Task: estimate the DFT (PBEsol) result for Na3VSSe3 (R3m).
Answer: GH 3.02 GPa, Hill-averaged Young's modulus 8.08 GPa, C11 11.80 GPa, C12 4.97 GPa and C13 7.80 GPa

Q: What does DFT (PBEsol) give for Cr3Si-type V3Ni (uniaxially strained by -3% along [111])?
A: The density of states N(E) averaged over approximately EF ± 0.2 eV is 1.440 states/eV per atom, the strain energy per atom is 7.870 meV/atom and the uniaxial stress (tension positive) is -6.814 GPa.

Q: What does hybrid DFT (HSE06) give for Bi2CuAgO4 (P-6m2) (on the lattice of Y2CuAgO4)?
A: The theoretical band gap is 1.42 eV.

Q: What does optB88-vdW give for C4H4O2 (P-1) (P = 4 GPa)?
A: The theoretical minimum direct band gap is 3.708 eV.

Task: estimate the HSE12s result for Lu2ZnPtO6 (C2/m).
Answer: theoretical minimum direct band gap 3.949 eV

Q: What does DFT (r2SCAN) give for CrIr2Sn (Fm-3m) (remark: doubtful: the cell is unstable against strain in DFT)?
A: The C11 is 197.4 GPa, the C12 is 237.8 GPa and the C44 is 129.3 GPa.

Q: What does DSH give for p-chloranil (C6Cl4O2) ((001) biaxial strain, ε = +1.5%)?
A: The theoretical band gap is 4.43 eV.

Task: estimate the DFT (PBEsol) result for MgAg2SiTe3S (P1).
Answer: mh* (harmonic average over directions) 0.270 mₑ, GH 14.64 GPa, Hill-averaged Young's modulus 39.72 GPa, νH 0.357 and speed of sound (longitudinal, polycrystalline) 3.583 km/s